With GGA-PBE, we obtain for a film with its surfaces parallel to the (010) planes of NbTa (roughly 14 Å in thickness, a {110} face of the cubic parent, outermost niobium substituted with titanium) a density of states within about 0.2 eV of the Fermi level of 1.510 states/eV per atom.
With GGA-PBE, we obtain for rhombohedral Cu2PBr(11-20) in R3m (film 3.6 angstroms in thickness) a density of states within about 0.2 eV of the Fermi level of 0.433 states/eV per atom.
Calculations on a nanosheet of GaAl3Se2S2 with PBE+D3(BJ) (remark: doubtful) yield an ionization energy of 5.7 eV.
With WC, we obtain for neutral interstitial N in trigonal Al2Ga3InN6 in P3m1 (supercell size: 36 atoms, reference: pure elements) (remark: doubtful: it includes the strain energy of another functional's geometry) a formation energy of 3.3 eV.